Q: What does PBEsol give for IrCo2 [P-3m1] (+1.6% biaxial strain in the (0001) plane, other dimensions held)?
A: The magnetic moment is 1.07 μB/atom.

Task: estimate the PBEsol result for MgCrO₃ [Pm-3m] (on the lattice of MgVO3).
Answer: magnetic moment 0.39 μB/atom

Q: What does r2SCAN give for SrLiFeO3 [P2/m]?
A: The magnetic moment is 0.50 μB/atom.

Q: What does PBE give for TaVSe₅ [I4mm] (at 2 GPa) (remark: doubtful)?
A: The magnetic moment is 0.04 μB/atom.

Task: estimate the PBE result for CoSi₂ [P-3m1] (on the lattice of CoGe2).
Answer: magnetic moment 0.11 μB/atom

Q: What does optB86b-vdW give for Mn₅Si₃ [P6₃/mcm] (on the lattice of Nb5Si3)?
A: The magnetic moment is 1.77 μB/atom.

Q: What does rSCAN give for Na₂CoNiO₄ [P-3m1]?
A: The magnetic moment is 0.52 μB/atom.

Q: What does r2SCAN give for Mg₂FeGaO₅ [Ima2]?
A: The magnetic moment is 0.00 μB/atom.

Q: What does PBE give for MnFeCo₆ [Fm-3m] (on the lattice of MnFePd6)?
A: The magnetic moment is 2.16 μB/atom.

Q: What does optB86b-vdW+U give for Li₂MnN₂ [P-3m1] (-0.75% uniaxial strain along [1-100])?
A: The magnetic moment is 0.60 μB/atom.

Task: estimate the r2SCAN result for NaVSiO4 [Cmcm].
Answer: magnetic moment 0.00 μB/atom

Task: estimate the WC result for PdCo₂B [Pnma].
Answer: magnetic moment 0.64 μB/atom

Task: estimate the PBEsol result for ErNbMo₄ [F-43m].
Answer: magnetic moment 0.42 μB/atom

Q: What does HSE06 give for Ca₃VSe₄ [Pm-3m]?
A: The magnetic moment is 0.00 μB/atom.

Q: What does LDA give for Sn₂V₂Te₅ [P-3m1]?
A: The magnetic moment is 0.46 μB/atom.

Q: What does WC give for a sheet of CrI₂?
A: The magnetic moment is 1.33 μB/atom.

Task: estimate the PBE+U result for Gd6Cu16Ge7 [Fm-3m].
Answer: magnetic moment 0.99 μB/atom

Task: estimate the r2SCAN result for TaNbV2O8 [P-1] (spins ferromagnetic).
Answer: magnetic moment 0.33 μB/atom

Task: estimate the LDA result for CsMo₂O₆ [Fd-3m].
Answer: magnetic moment 0.00 μB/atom

Q: What does PBE give for RuFe₂Pd [P4/mmm] (remark: not the ground state)?
A: The magnetic moment is 1.85 μB/atom.

Q: What does r2SCAN give for V5Mn5Si6 [P31m] (on the lattice of Nb5Mn5Si6) (remark: doubtful)?
A: The magnetic moment is 1.00 μB/atom.

Task: estimate the HSEsol result for Fe₃N₄ [Fd-3m].
Answer: magnetic moment 0.56 μB/atom

Task: estimate the PBE result for manganochromite (MnCr₂O₄).
Answer: magnetic moment 0.14 μB/atom
In the lab, MnCr2O4 (Fd-3m) shows a saturation moment per atom of 0.171 μB (spinel).

Task: estimate the LDA result for Fe₆PtAg [P4/mmm].
Answer: magnetic moment 1.89 μB/atom

Q: What does PBE+U give for Cs₂RbVF₇ [P4/mbm]?
A: The magnetic moment is 0.09 μB/atom.

Q: What does r2SCAN give for Na4BiVO6 [C2/c]?
A: The magnetic moment is 0.00 μB/atom.

Task: estimate the LDA result for MnNi₂O₃ [P-3m1].
Answer: magnetic moment 1.10 μB/atom

Q: What does r2SCAN give for KFe₁₁O₁₇ [R3m]?
A: The magnetic moment is 0.17 μB/atom.

Q: What does PBE give for Ca₃Mn₂Zn₂P₄ [C2/m]?
A: The magnetic moment is 0.00 μB/atom.

Q: What does MS2 give for PtRu₂CoSi₄ [Pm]?
A: The magnetic moment is 0.03 μB/atom.

Q: What does WC give for SrInVO₄ [I4mm] (at 7.5 GPa) (remark: doubtful: the cells may be in different spin or electronic states, so their differences needn't come from the stated change)?
A: The magnetic moment is 0.15 μB/atom.

Task: estimate the PBE result for a sheet of WV₂MoO₁₀ (+1% biaxial strain in its plane).
Answer: magnetic moment 0.14 μB/atom